Computed values

RuNi3Si8 (Pm-3m), (001)-plane biaxial strain: +2.4% by DFT (r2SCAN) -> density of states within about 0.4 eV of the Fermi energy 0.224 states/eV per atom, average in-plane stress (tensile positive) 4.014 GPa
Zr2AlB6 (R-3m) by HSE03 -> density of states within about 0.4 eV of the Fermi energy 0.140 states/eV per atom
TaSn3S4Se4 (P3m1) by rVV10 -> density of states within about 0.4 eV of the Fermi energy 0.463 states/eV per atom
Mo10AlSn (C2/m) by DFT (r2SCAN) -> density of states within about 0.4 eV of the Fermi energy 0.809 states/eV per atom, highest zone-center phonon frequency of the computed cell 329.4 cm^-1, ΔH_mix relative to Mo5Al (Cmmm) and Mo5Sn (Cmmm) 3.548 meV atom⁻¹